Formula; Symmetry; Method; Remark; Mixing enthalpy with respect to F4̄3m InP and F4̄3m AlP [meV per atom]
ordered Al₀.₇₅In₀.₂₅P; P4̄3m; revPBE; doubtful: it includes the strain energy of another functional's geometry; 13.67